DFT results

InGa4P3As2 (Imm2) by vdW-DF-cx → calculated VBM–CBM gap 0.72 eV
Cu2Se (P43212) by HSE06 (remark: doubtful: it relaxed to a cell whose proportions differ from the given one's by over 8%) → calculated VBM–CBM gap 1.21 eV; vs experimental value: Cu2Se (cubic, Fm-3m): band gap = 1.4 eV (indirect)
CaLaAsSe (R3m) by DD-RSH-CAM+SOC → calculated VBM–CBM gap 1.28 eV
Pt3TeSSe4 (Cm) by LDA → calculated VBM–CBM gap 0.00 eV
ScAl2N3 (I-4m2) by HSE06 → calculated VBM–CBM gap 3.63 eV
Ge3Sn11 (R3m) by HSE06 → calculated VBM–CBM gap 0.00 eV
chalcopyrite copper gallium disulfide (I-42d), +0.75% biaxial strain in the (001) plane by optB88-vdW+U → calculated VBM–CBM gap 1.32 eV; vs experimental value: unstrained CuGaS2 (chalcopyrite, I-42d): band gap = 2.43 eV (300 K)
CsLaS2 (R3m) by HSE06 → calculated VBM–CBM gap 3.52 eV